{"formula": "dititanium nitride", "sg": "P42/mnm, #136", "case": "interstitial Ar (Ar_i) diffusion", "xc": "PBEsol on rescaled r2SCAN geometries", "remark": "not checked against measurements; in at least one functional the barrier is too small to resolve", "Em along [001] (no ZPE) [eV]": 0.00, "diffusion barrier along [001] with r2SCAN zero-point correction [eV]": -0.01}